Simulation summary

When SnPd₃Mn (space group C2/c) is calculated with r2SCAN, the net magnetic moment μ is 0.0 Bohr magnetons per atom.